First-principles data

At the r2SCAN+rVV10 level, SiMe2(NMe2)2 adsorbed on α-cristobalite SiO2(101) with 4.9 F per nm² (molecularly adsorbed at 0.61 per nm²) shows an E_def(surface) of 1.68 eV, a deformation energy of the adsorbate of 0.46 eV, an interaction energy between the deformed adsorbate and the deformed surface of -2.73 eV and a non-local van der Waals contribution to the adsorption energy of -0.51 eV. At the r2SCAN with HSE06 band edges level, an iridium dopant on an indium site in wurtzite InN (P6_3mc, no. 186) (Δμ_Ir = -1.17 eV, Δμ_In = 0 eV, relative to the elemental phases) (remark: an unsure finite-size correction; not checked against measurements) shows an energy of formation for net charge +3 with the electron chemical potential at the VBM of 2.06 eV, an energy of formation for net charge +2 with the electron chemical potential at the VBM of 2.13 eV and a formation energy for E_F in the middle of the band gap of 2.81 eV. At the B2GP-PLYP-D3(BJ)//ωB97X-D3(BJ) level, the gas-phase electron-impact dissociative ionization e + Cr(C2H4)(CO)4 → Cr(CO)4⁺ + C2H4 + 2e (remark: not checked against measurements; a ground state's spin is unsure) shows a thermochemical threshold E_th(0 K) of 9.48 eV. At the RPBE level, Mo3Si (Pm-3n, no. 223) (structure type: Cr3Si) shows an a of 4.927 Å. Experiment gives Mo3Si (Pm-3n) a = 4.89 Å (cubic). At the HSE06 ΔSCF level, a Ge atom (bonded to 1 Cl at 2.22 Å and 3 Ge at 2.43 to 2.55 Å; bonded to the added Cl; 0.8 Å into the Ge from the interface) at a Ge dangling bond (backed by three Ge) with added Cl (charge 0; 0.2 Å into the amorphous HfO2 from the interface) in a stack of Ge(001) with an overlayer of HfO2 (remark: atoms' shifts narrowly missed their lab check; one small model of the interface; includes a wider rearrangement of the stack) shows a Ge 2p BE shift (zero at the mean line inside defect-free Ge) of 0.59 eV. According to transition-state theory on RPBE with r2SCAN+rVV10's prefactor, a single Al adatom at a type-A step edge (square microfacet) of Mg(0001) (remark: the same calculation in r2SCAN+rVV10 missed its lab check on barriers; the adatom is metastable, as it's lower once it enters or rearranges the surface; only a scale, as the barrier is under 3 kT) has an intralayer hop rate per path on the terrace, 25 °C of 1.7e+11 s⁻¹, an intralayer hop rate per path on the terrace, 100 °C of 2.9e+11 s⁻¹, an intralayer hop rate per path on the terrace, 250 °C of 5.4e+11 s⁻¹ and an intralayer hop rate per path on the terrace, 400 °C of 7.6e+11 s⁻¹. According to rev-vdW-DF2, WBr5 on Si-terminated tetragonal WSi2(112) in the presence of preadsorbed chlorine (6.4 × 10¹⁴ atoms/cm²) (1.24 nm² of surface per periodic cell) (remark: this method missed its lab check on clean surfaces; the surface itself rearranges; the layer rearranges into a higher form than its reference, and a lower one may exist; the layer has a lower arrangement that the search missed; may include a further rebuilding of the surface) has a chemisorption or physisorption energy (negative if bound) of -0.69 eV. At the r2SCAN on r2SCAN+rVV10 geometries level, the reaction S-S + H2O → S-OH + H-S of one molecule with one S-S bond in amorphous GeS2 (at one 2.05 Å bond picked as typical, with the attacked S bonded to 1 S and 1 Ge, and the leaving S to 1 S and 1 Ge at an angle of 101° to the bond) (remark: not checked against measurements; a learned potential made the glass) shows a ΔE(free molecule + empty glass → pre-reaction complex) of -0.19 eV.